r2SCAN+rVV10 predicts that a surface O atom (bonded to 2 Ta, and to Al of the adsorbate; 2.2 Å below the adsorbate-free surface's top heavy atom) beside the adsorbed product of the step O-H* + O-AlMe(OiPr)* → (O)2Al(OiPr)* + CH4 (earlier: AlMe2(OiPr) monomer binds at O-H and loses Me as CH4) on am-Ta₂O₅ with a surface OH concentration of 4.7 per nm² (coverage 0.79 per nm²) (remark: one small patch, and a learned potential made the glass; the surface is metastable, as it has a lower form; the product may have lower forms) has a smallest bond length d(O–Ta) of 2.05 Å, a longest O–Ta bond length of 2.07 Å and a d(O–Al_ads) of 1.77 Å.